Q: What does r2SCAN+rVV10 shifted to the HSE06 gap give for Na2ZnSn2S6 (space group Fdd2, #43)?
A: The optical absorption edge at 1 μm⁻¹ (direct transitions only) is 2.89 eV, the theoretical absorption onset relative to the band gap is 0.06 eV, the optical absorption edge at 10 μm⁻¹ (direct transitions only) is 3.65 eV, the 589 nm absorption coefficient due to k-conserving transitions is 0.00 per μm and the ideal solar cell efficiency for a 0.5 μm thick absorber with direct absorption only is 5.8 %.

Q: What does r2SCAN shifted to the HSE06 gap give for La2MoO6 (space group I-42m, #121)?
A: The optical absorption edge at 1 μm⁻¹ (direct transitions only) is 5.22 eV, the theoretical absorption onset relative to the band gap is 0.21 eV, the optical absorption edge at 10 μm⁻¹ (direct transitions only) is 5.60 eV, the 589 nm absorption coefficient due to k-conserving transitions is 0.00 per μm and the ideal solar cell efficiency for a 0.5 μm thick absorber with direct absorption only is 0.0 %.

Task: estimate the r2SCAN shifted to the HSE06 gap result for Na2PdH2F8 (space group C2/m).
Answer: optical absorption edge at 1 μm⁻¹ (direct transitions only) 4.41 eV, theoretical absorption onset relative to the band gap 0.07 eV, optical absorption edge at 10 μm⁻¹ (direct transitions only) 5.91 eV, 589 nm absorption coefficient due to k-conserving transitions 0.00 per μm and ideal solar cell efficiency for a 0.5 μm thick absorber with direct absorption only 0.0 %

Q: What does r2SCAN shifted to the HSE06 gap give for Ra3MgTaNbO9 (space group P3m1)?
A: The optical absorption edge at 1 μm⁻¹ (direct transitions only) is 4.75 eV, the theoretical absorption onset relative to the band gap is 0.18 eV, the optical absorption edge at 10 μm⁻¹ (direct transitions only) is 4.99 eV, the 589 nm absorption coefficient due to k-conserving transitions is 0.00 per μm and the ideal solar cell efficiency for a 0.5 μm thick absorber with direct absorption only is 0.0 %.

Task: estimate the r2SCAN+rVV10 shifted to the HSE06 gap result for C16H10BrF3N2O (space group P-1).
Answer: optical absorption edge at 1 μm⁻¹ (direct transitions only) 4.20 eV, theoretical absorption onset relative to the band gap 0.05 eV, optical absorption edge at 10 μm⁻¹ (direct transitions only) 4.39 eV, 589 nm absorption coefficient due to k-conserving transitions 0.00 per μm and ideal solar cell efficiency for a 0.5 μm thick absorber with direct absorption only 0.0 %

Task: estimate the r2SCAN+rVV10 shifted to the HSE06 gap result for C18H20 (space group P21/c).
Answer: optical absorption edge at 1 μm⁻¹ (direct transitions only) 5.31 eV, theoretical absorption onset relative to the band gap 0.02 eV, optical absorption edge at 10 μm⁻¹ (direct transitions only) 5.38 eV, 589 nm absorption coefficient due to k-conserving transitions 0.00 per μm and ideal solar cell efficiency for a 0.5 μm thick absorber with direct absorption only 0.0 %

Q: What does r2SCAN shifted to the HSE06 gap give for Al2AsS4 (space group P4/nnc, #126)?
A: The optical absorption edge at 1 μm⁻¹ (direct transitions only) is 3.06 eV, the theoretical absorption onset relative to the band gap is 0.06 eV, the optical absorption edge at 10 μm⁻¹ (direct transitions only) is 3.20 eV, the 589 nm absorption coefficient due to k-conserving transitions is 0.00 per μm and the ideal solar cell efficiency for a 0.5 μm thick absorber with direct absorption only is 3.9 %.

Task: estimate the r2SCAN+rVV10 shifted to the HSE06 gap result for Cs2Cu2HfSe4 (space group C222).
Answer: optical absorption edge at 1 μm⁻¹ (direct transitions only) 3.05 eV, theoretical absorption onset relative to the band gap 0.36 eV, optical absorption edge at 10 μm⁻¹ (direct transitions only) 3.81 eV, 589 nm absorption coefficient due to k-conserving transitions 0.00 per μm and ideal solar cell efficiency for a 0.5 μm thick absorber with direct absorption only 3.5 %

Q: What does r2SCAN+U shifted to the HSE06 gap give for CsFePdF6 (space group P312, #149)?
A: The optical absorption edge at 1 μm⁻¹ (direct transitions only) is 4.20 eV, the theoretical absorption onset relative to the band gap is 0.07 eV, the optical absorption edge at 10 μm⁻¹ (direct transitions only) is 4.32 eV, the 589 nm absorption coefficient due to k-conserving transitions is 0.00 per μm and the ideal solar cell efficiency for a 0.5 μm thick absorber with direct absorption only is 0.0 %.

Task: estimate the r2SCAN shifted to the HSE06 gap result for ErScO2Se (space group P21/m, #11) (remark: 4f levels left out).
Answer: optical absorption edge at 1 μm⁻¹ (direct transitions only) 3.80 eV, theoretical absorption onset relative to the band gap 0.50 eV, optical absorption edge at 10 μm⁻¹ (direct transitions only) 4.37 eV, 589 nm absorption coefficient due to k-conserving transitions 0.00 per μm and ideal solar cell efficiency for a 0.5 μm thick absorber with direct absorption only 0.2 %

Task: estimate the r2SCAN shifted to the HSE06 gap result for Y2WO6 (space group P212121, #19).
Answer: optical absorption edge at 1 μm⁻¹ (direct transitions only) 5.02 eV, theoretical absorption onset relative to the band gap 0.01 eV, optical absorption edge at 10 μm⁻¹ (direct transitions only) 5.26 eV, 589 nm absorption coefficient due to k-conserving transitions 0.00 per μm and ideal solar cell efficiency for a 0.5 μm thick absorber with direct absorption only 0.0 %

Task: estimate the r2SCAN shifted to the HSE06 gap result for InTa(PO4)2 (space group C2/m, #12).
Answer: optical absorption edge at 1 μm⁻¹ (direct transitions only) 3.89 eV, theoretical absorption onset relative to the band gap 0.29 eV, optical absorption edge at 10 μm⁻¹ (direct transitions only) 5.16 eV, 589 nm absorption coefficient due to k-conserving transitions 0.00 per μm and ideal solar cell efficiency for a 0.5 μm thick absorber with direct absorption only 0.3 %

Task: estimate the r2SCAN shifted to the HSE06 gap result for K3Tb(PO4)2 (space group P21/m) (remark: 4f levels left out).
Answer: optical absorption edge at 1 μm⁻¹ (direct transitions only) 7.40 eV, theoretical absorption onset relative to the band gap 0.43 eV, optical absorption edge at 10 μm⁻¹ (direct transitions only) 7.76 eV, 589 nm absorption coefficient due to k-conserving transitions 0.00 per μm and ideal solar cell efficiency for a 0.5 μm thick absorber with direct absorption only 0.0 %

Task: estimate the r2SCAN+rVV10 shifted to the HSE06 gap result for C7H8N2O4S (space group P-1).
Answer: optical absorption edge at 1 μm⁻¹ (direct transitions only) 3.19 eV, theoretical absorption onset relative to the band gap 0.06 eV, optical absorption edge at 10 μm⁻¹ (direct transitions only) 3.19 eV, 589 nm absorption coefficient due to k-conserving transitions 0.00 per μm and ideal solar cell efficiency for a 0.5 μm thick absorber with direct absorption only 2.5 %

Q: What does r2SCAN+rVV10 shifted to the HSE06 gap give for C8H14 (space group P21/c, #14)?
A: The optical absorption edge at 1 μm⁻¹ (direct transitions only) is 6.02 eV, the theoretical absorption onset relative to the band gap is 0.18 eV, the optical absorption edge at 10 μm⁻¹ (direct transitions only) is 6.03 eV, the 589 nm absorption coefficient due to k-conserving transitions is 0.00 per μm and the ideal solar cell efficiency for a 0.5 μm thick absorber with direct absorption only is 0.0 %.

Q: What does r2SCAN shifted to the HSE06 gap give for Fr2TlF5 (space group P4/mmm, #123)?
A: The optical absorption edge at 1 μm⁻¹ (direct transitions only) is 5.76 eV, the theoretical absorption onset relative to the band gap is 0.77 eV, the optical absorption edge at 10 μm⁻¹ (direct transitions only) is 6.11 eV, the 589 nm absorption coefficient due to k-conserving transitions is 0.00 per μm and the ideal solar cell efficiency for a 0.5 μm thick absorber with direct absorption only is 0.0 %.